DFT results

r2SCAN+rVV10 shifted to the HSE06 gap run on Li3PmHo2Te6 in No. 12 finished: RI (λ = 589 nm, ⊥ ab plane) = 3.01, index of refraction for b-polarized light (589 nm) = 3.27, RI at 589 nm (along a) = 3.27
r2SCAN+rVV10 run on CsLi2SbS4 in I-42m finished: Bader volume averaged over Cs sites = 33.8 Å^3, Bader volume averaged over Li sites = 4.5 Å^3, Bader volume averaged over Sb sites = 18.7 Å^3, Bader volume averaged over S sites = 37.2 Å^3
r2SCAN+U run on CsGdFeO3 in P21/m finished: cesium electric field gradient (Vzz) = 7.18 ×10²¹ V/m², electric field gradient asymmetry η at the cesium nucleus = 0.53, magnitude of the Cs quadrupole coupling constant = 0.596 MHz, highest Cs NQR frequency = 0.124 MHz, gadolinium electric field gradient (Vzz) = -19.0 ×10²¹ V/m², electric field gradient asymmetry η at the gadolinium nucleus = 0.99
r2SCAN meta-GGA run on ZrTaCu in No. 129 finished: heat of formation = -0.05 eV/atom